Calculated properties

compound  symmetry  system  functional  remark  result
hcp magnesium  -  under biaxial strain of -2.4% in the (11-20) plane  PBEsol  -  lattice strain perpendicular to the (11-20) planes 2.252 %
trigonal SeTe5Zn6  No. 156  -  PBEsol  -  effective mass of electrons 0.11 m_e
trigonal Al4C4Zr  No. 164  +1% axial strain in the [1-100] direction  PET-MAD-S 1.6 (machine-learned potential)  -  elastic strain energy 1.097 meV per atom; uniaxial normal stress (compression negative) 2.987 GPa
orthorhombic ordered InP0.75Sb0.25  No. 38  -  r²SCAN  without LO-TO splitting  maximum zone-center phonon frequency (no LO-TO splitting) 308 cm^-1
tetragonal InN2Y  No. 141  -  LDA  -  orientationally averaged effective hole mass (harmonic average) 0.606 m_e
CuAlCl2Br2  Cm  -  PBE+D3(BJ)  -  d_min(Cl–first shell) 2.266 Å; d_max from Cl to its first coordination shell 2.373 Å
Ag2CuSn  P21/m  -2.25% biaxial strain in the (010) plane  MACE-MPA-0 (machine-learned potential)  -  mean atomic volume 17 Å³/atom
rhombohedral CuNbO6W  No. 146  -  SevenNet-0 (machine-learned potential)  -  wavenumber of the lowest-lying optical phonon at the Brillouin zone centre (negative if imaginary) 50.26 cm^-1
SrSc2TiO6  Pmc21  -  MACE-MPA-0 (machine-learned potential)  -  mean atomic volume 13 Å³/atom
rhombohedral Ni3RuSi4  No. 146  -  r²SCAN  -  electronic density of states near the Fermi level (within about 0.2 eV) 0.305 states/eV per atom
SnCu  P4/nmm  -  LDA (VWN)  -  electronic density of states near the Fermi level (within about 0.2 eV) 0.418 states/eV per atom; average vF 9.114 10⁵ m/s
monoclinic K6O7Si2  No. 14  under 16 GPa  PBE0@PBE  -  calculated bandgap energy 7.4 eV
Nb3VC3Si  P3m1  -  LDA  -  electronic density of states near the Fermi level (within about 0.4 eV) 0.502 states/eV per atom
monoclinic La3O6Y  No. 8  under biaxial strain of +2% in the (001) plane  PBEsol  -  elastic strain energy 8.528 meV per atom; mean biaxial stress (tension positive) 4.563 GPa
trigonal Al2In4NSb5  No. 156  -  MACE-MPA-0 (machine-learned potential)  -  wavenumber of the lowest-lying optical phonon at the Brillouin zone centre (negative if imaginary) -40.43 cm^-1
orthorhombic CuInSSe  No. 25  -1.5% axial strain in the [100] direction  MACE-MPA-0 (machine-learned potential)  -  elastic strain energy 1.027 meV per atom; uniaxial normal stress (compression negative) -0.935 GPa
rhombohedral Li4Mn3NiO8  No. 166  -  WC  not the ground state  highest spin moment of any atom 2.030 Bohr magnetons
La2ScFeO6  P4/mmm  at 3 GPa  PET-OMat-S (machine-learned potential)  -  mean atomic volume 13 Å³/atom
trigonal B3N2P  No. 156  -  PBEsol  -  electronic density of states near the Fermi level (within about 0.4 eV) 0.068 states/eV per atom
trigonal GaN6Sc5  No. 164  -  MACE-MPA-0 (machine-learned potential)  -  enthalpy of formation -1.6 eV/atom
Ge3Si5  Cm  -  PBEsol  -  calculated lowest direct band-gap energy E_dir 0.814 eV
monoclinic ordered In0.875Al0.125N  No. 6  under biaxial strain of +1% in the (001) plane  GFN1-xTB (tight binding)  -  elastic strain energy 1.438 meV per atom; mean biaxial stress (tension positive) 1.354 GPa
trigonal GeSSe  No. 156  -  rev-vdW-DF2  -  compression modulus 39 GPa
Mg2CdZnSe4  P4mm  -  PBEsol  without LO-TO splitting  maximum zone-center phonon frequency (no LO-TO splitting) 245 cm^-1